{"compound": "gaseous Ru(C6H6)(chd)", "system": "name: (benzene)(1,3-cyclohexadiene)ruthenium", "method": "r2SCAN-D4//ωB97X-D3(BJ)", "remark": "not checked against measurements; more diffuse functions might bind the anion more; the ion is at best metastable", "AEA [eV]": -0.43, "first VDE of the corresponding monoanion [eV]": 0.29}